Computed values

ScIn [P4/mmm] was studied in PBEsol, where its B_0 equals 74 GPa.

Within r²SCAN, Hg₂Ge₂P₃Bi [C2] is found to have a B_0 of 61 GPa.

Zn6HfO8 [Fm-3m] was studied in HISS, where its B_0 equals 163 GPa.

Zn₂SrBa₃P₂Sb₂ [Pm] was studied in HSE06, where its B_0 equals 31 GPa.